Crystal  System  Functional  Remark  Longitudinal force constant between F and each of the 2 nearest In atoms neighboring it or its starting site [eV/Å²]  k_stretch(F–In) for the 3rd–4th closest In to F among those adjacent to it or to its initial site [eV/Å²]
InP  P-site F, charge +2, F relaxed off the site  DFT-HSE06  rough, as a distortion around the defect is nearly unstable  2.2  -0.5